When ZrIn2Ga (I4/mmm, tetragonal) is calculated with vdW-DF2, the volume is 24 Å³ per atom.